DFT (PBE) gives a sheet of InTe (on the lattice of InSe) a lowest optical phonon at the zone centre (negative if imaginary) of 29.62 cm⁻¹. MACE-MPA-0 (machine-learned potential) predicts that LaLuO3 [P3m1] (+2.4% biaxial strain in the (0001) plane, other dimensions held) has a lowest optical phonon at the zone centre (negative if imaginary) of 74.19 cm⁻¹. DFT (PBE) gives LiBC [#194] a lowest optical phonon at the zone centre (negative if imaginary) of 170.9 cm⁻¹, a mean electronic relative permittivity of 11.70 and a long-wavelength refractive index (mean over directions) of 3.421. PET-OMat-S (machine-learned potential) predicts that SnPbSi₆ [#160] has a lowest optical phonon at the zone centre (negative if imaginary) of 58.88 cm⁻¹. SevenNet-l3i5 (machine-learned potential) gives CoNiTe₂ [#164] (-2% uniaxial strain parallel to [0001]) a lowest optical phonon at the zone centre (negative if imaginary) of -38.43 cm⁻¹. PET-MAD-S 1.6 (machine-learned potential) gives Ga₄P₃F₃ [#5] a lowest optical phonon at the zone centre (negative if imaginary) of 70.44 cm⁻¹. MACE-MPA-0 (machine-learned potential) predicts that GeInSbSe₄ [#119] has a lowest optical phonon at the zone centre (negative if imaginary) of -84.82 cm⁻¹. DFT-LDA predicts that RhCu [#187] has a lowest optical phonon at the zone centre (negative if imaginary) of 109.7 cm⁻¹. PET-OMAD-S (machine-learned potential) predicts that zincblende Si₀.₅Ge₀.₅ (-2% uniaxial strain parallel to [111]) has a lowest optical phonon at the zone centre (negative if imaginary) of 405.7 cm⁻¹. DFT (PBE) gives ordered Ta₀.₅Nb₀.₅P [#44] (-1% uniaxial strain parallel to [100]) (remark: doubtful: the k-mesh, or the interpolation on it, may be too coarse) a lowest optical phonon at the zone centre (negative if imaginary) of 156.0 cm⁻¹. DFT (PBE) predicts that Ga2AlPAs2 [Imm2] has a lowest optical phonon at the zone centre (negative if imaginary) of 79.49 cm⁻¹. SevenNet-l3i5 (machine-learned potential) gives Ru4GeSi3 [P21] a lowest optical phonon at the zone centre (negative if imaginary) of 74.06 cm⁻¹. rVV10 predicts that alpha-SnSe [Pnma] (+3.6% shear strain between [001] and [100]) has a lowest optical phonon at the zone centre (negative if imaginary) of 23.20 cm⁻¹. PET-OMAD-S (machine-learned potential) gives hexagonal-diamond Ge [#194] (+2% uniaxial strain parallel to [11-20]) a lowest optical phonon at the zone centre (negative if imaginary) of 57.66 cm⁻¹. MACE-MPA-0 (machine-learned potential) predicts that Sc₂GaAlO₆ [#146] has a lowest optical phonon at the zone centre (negative if imaginary) of 184.5 cm⁻¹. DFT (PBEsol) predicts that InY₂AlN₄ [#156] has a lowest optical phonon at the zone centre (negative if imaginary) of 66.34 cm⁻¹. SevenNet-0 (machine-learned potential) gives AlBP₂ [#115] a lowest optical phonon at the zone centre (negative if imaginary) of 196.6 cm⁻¹. DFT (PBEsol) predicts that rock-salt InN [Fm-3m] (-0.75% biaxial strain in the (001) plane) has a lowest optical phonon at the zone centre (negative if imaginary) of 246.1 cm⁻¹. DFT (PBE) predicts that ordered Mg₀.₅Zn₀.₅O [#123] ((001) plane strained biaxially by +1%) has a lowest optical phonon at the zone centre (negative if imaginary) of 170.9 cm⁻¹ and a mean electronic relative permittivity of 4.341. DFT (PBE) predicts that ordered HgS₀.₅Se₀.₅ [#156] ((0001) biaxial strain, ε_∥ = -2.25%, ε_⊥ = 0) has a lowest optical phonon at the zone centre (negative if imaginary) of 18.75 cm⁻¹. DFT (PBEsol) predicts that ordered Zn₀.₅Cd₀.₅O [#123] ((100) biaxial strain, ε_∥ = +3.6%, ε_⊥ = 0) has a lowest optical phonon at the zone centre (negative if imaginary) of -167.2 cm⁻¹. PET-MAD-S 1.6 (machine-learned potential) predicts that YNbCu₂Si₄ [#99] has a lowest optical phonon at the zone centre (negative if imaginary) of 130.1 cm⁻¹. DFT (PBE) gives Ga₂AlNAs₂ [#6] a lowest optical phonon at the zone centre (negative if imaginary) of 60.75 cm⁻¹. PET-OMat-S (machine-learned potential) gives Hf₂Au [#139] ((001) plane strained biaxially by +1.5%) a lowest optical phonon at the zone centre (negative if imaginary) of 72.27 cm⁻¹. SevenNet-l3i5+D3(BJ) (machine-learned potential) gives CdHgZn₂S₄ [#156] a lowest optical phonon at the zone centre (negative if imaginary) of 29.04 cm⁻¹. r2SCAN meta-GGA gives Sr₄Bi₂O [#139] a lowest optical phonon at the zone centre (negative if imaginary) of -42.36 cm⁻¹. r2SCAN meta-GGA predicts that Ge3Si5 [Amm2] (-1.6% uniaxial strain along [010]) has a lowest optical phonon at the zone centre (negative if imaginary) of 80.28 cm⁻¹. MACE-MPA-0 (machine-learned potential) predicts that Zr₂TiVSi₈ [#3] has a lowest optical phonon at the zone centre (negative if imaginary) of 112.1 cm⁻¹. DFT-LDA predicts that Ca₂BiTaO₆ [#123] has a lowest optical phonon at the zone centre (negative if imaginary) of -269.0 cm⁻¹. DFT (PBEsol) gives CuPt-ordered In₀.₅Ga₀.₅Sb (-2% uniaxial strain parallel to [11-20]) a lowest optical phonon at the zone centre (negative if imaginary) of 31.23 cm⁻¹. PET-OMat-S (machine-learned potential) gives a sheet of GeSe (-3% biaxial strain in its plane) a lowest optical phonon at the zone centre (negative if imaginary) of 70.65 cm⁻¹. DFT (PBEsol) gives Y₂Sc₃N₅ [#139] a lowest optical phonon at the zone centre (negative if imaginary) of 126.5 cm⁻¹.